O vacancy with 2 La in place of Hf and Zr beside it near the interface of orthorhombic Hf0.5Zr0.5O2(100) on amorphous Al2O3, in the amorphous Al2O3, 0.0 Å away from interface 1
functional: HSE
remark: one site in one model; this method missed its lab check
isotropic La-139 hyperfine coupling of the atom with the most spin (charge state -1): 286.4 MHz